Simulation summary

Q: What does r²SCAN-L give for Al2Ba2P2O (space group I4/mmm, tetragonal)?
A: The V/N is 23.8 Å^3/atom.

Task: estimate the SOGGA result for WBa2O5 (space group Pnma, orthorhombic) (remark: doubtful: it includes the strain energy of another functional's geometry).
Answer: ΔHf -2.75 eV per atom

Q: What does r²SCAN+rVV10 give for the (10-10) facet of Ga3RhSc2 (space group P6_3/mmc, hexagonal) (4.5 Å film)?
A: The work function φ is 3.52 eV.

Q: What does DFT-r2SCAN give for In4N2PAs (space group P3m1)?
A: The unit-cell edge length a is 3.873 Å and the lattice parameter c is 12.83 Å.